DFT results

Calculations on La2AgAl6Si4 (space group R-3m) with DFT-r2SCAN yield an elastic shear modulus of 46.5 GPa, an E of 117 GPa, a Poisson's ratio (μ) of 0.26, a calculated density of 4.01 g cm⁻³, a bulk modulus −V(∂P/∂V) of 81.8 GPa and a universal anisotropic index of 0.40.

With DFT-r2SCAN, we obtain for Zr3Rh9Sn3Si2 (space group P-62m) an absorptive part of the interband relative permittivity at 3 eV of 17 and an absorptive part of the interband relative permittivity at 5 eV of 9.3.